Computed values

1. N on O's site in amorphous InGaZnO4 (cooled at 270 K/ps), at an O site originally bonded to Ga at 1.87 Å, Zn at 2.03 Å, Zn at 2.05 Å, In at 2.26 Å: HISS (remark: a learned potential made the glass; not checked against measurements, and a related check on crystals missed; a single hole may be bound too weakly; one site in one model) effective correlation energy U_eff -0.83 eV
2. clean Mo(110), reaction SiMe2(NMe2)2 → SiMe2(NMe2)* + NMe2* (SiMe2(NMe2)2 = bis(dimethylamino)dimethylsilane), 1.12 nm² cell, gas at 10 Pa: transition-state theory on optB88-vdW//r²SCAN+rVV10 (remark: r2SCAN+rVV10 missed its lab check on sticking probabilities; crowded by its periodic images) log10 k_fwd (k_fwd in s⁻¹, adsorbed reactant) at 250 °C 12.7